{"compound": "Y-Ni-Ru-Ga compound Y2NiRuGa4", "space_group": "Amm2, orthorhombic", "method": "DFT-r2SCAN", "permittivity at 633 nm (ε1)": 1.1, "permittivity at 633 nm (ε2)": 19}
{"compound": "MgCuAl2", "space_group": "Cmcm", "method": "DFT-r2SCAN", "permittivity at 633 nm (ε1)": -6.6, "permittivity at 633 nm (ε2)": 33}
{"compound": "Sr-Ag-Al compound SrAgAl", "space_group": "Pnma, orthorhombic", "method": "DFT-r2SCAN", "permittivity at 633 nm (ε1)": -4.2, "permittivity at 633 nm (ε2)": 18}
{"compound": "Ta2V3Ru", "space_group": "R-3m", "method": "DFT-r2SCAN", "permittivity at 633 nm (ε1)": 5.8, "permittivity at 633 nm (ε2)": 43}
{"compound": "Nb-Zn-Ga compound Nb12ZnGa3", "space_group": "Pmmm, orthorhombic", "method": "DFT-r2SCAN", "permittivity at 633 nm (ε1)": -3.5, "permittivity at 633 nm (ε2)": 30}
{"compound": "Hf2Ni3IrSi4", "space_group": "P-4m2", "method": "DFT-r2SCAN", "permittivity at 633 nm (ε1)": 8.3, "permittivity at 633 nm (ε2)": 19}
{"compound": "Sc-Zr-Ni compound Sc5ZrNi6", "space_group": "Cmmm, orthorhombic", "method": "DFT-r2SCAN", "permittivity at 633 nm (ε1)": 0.42, "permittivity at 633 nm (ε2)": 8.2}
{"compound": "Ca-Mg-Zn compound Ca3Mg2Zn2", "space_group": "C2/m, monoclinic", "method": "DFT-r2SCAN", "permittivity at 633 nm (ε1)": -14, "permittivity at 633 nm (ε2)": 7.1}
{"compound": "Ba-La-Rh compound BaLaRh", "space_group": "R-3m, rhombohedral", "method": "r2SCAN+rVV10", "permittivity at 633 nm (ε1)": 2.1, "permittivity at 633 nm (ε2)": 13}
{"compound": "Ca-Al compound Ca3Al5", "space_group": "Cmcm, orthorhombic", "method": "DFT-r2SCAN", "permittivity at 633 nm (ε1)": -0.23, "permittivity at 633 nm (ε2)": 25}
{"compound": "Y2CoNiGe4", "space_group": "Amm2", "method": "DFT-r2SCAN", "permittivity at 633 nm (ε1)": 2.9, "permittivity at 633 nm (ε2)": 14}
{"compound": "Ti-V-Ru-Al compound TiVRuAl", "space_group": "F-43m, cubic", "method": "DFT-r2SCAN", "permittivity at 633 nm (ε1)": 15, "permittivity at 633 nm (ε2)": 20}
{"compound": "SrPd3P", "space_group": "P4mm", "method": "DFT-r2SCAN", "permittivity at 633 nm (ε1)": 3.5, "permittivity at 633 nm (ε2)": 18}
{"compound": "Sr2Ni3PdAs4", "space_group": "P-4m2", "method": "DFT-r2SCAN", "permittivity at 633 nm (ε1)": -6.2, "permittivity at 633 nm (ε2)": 9.1}
{"compound": "Mg-Pd-In compound Mg3Pd3In", "space_group": "R-3m, rhombohedral", "method": "DFT-r2SCAN", "permittivity at 633 nm (ε1)": -14, "permittivity at 633 nm (ε2)": 6.4}
{"compound": "Sr-Ag-Zn compound Sr3Ag4Zn4", "space_group": "Immm, orthorhombic", "method": "DFT-r2SCAN", "permittivity at 633 nm (ε1)": -13, "permittivity at 633 nm (ε2)": 9.7}